First-principles data

With r2SCAN, we obtain for W-doped Σ3 (111)[1-10] symmetric tilt grain boundary of fcc Ir (on an Ir site in the boundary plane, one solute per 0.77 nm²) (remark: this method missed its lab check) a segregation energy ΔE_seg from a bulk Ir substitutional site (negative if bound) of -0.06 eV.